DFT results

Br4HgIn2Pb (C2/m); DFT (r2SCAN); average distance from the In site to its 8 nearest neighbors 3.350 Å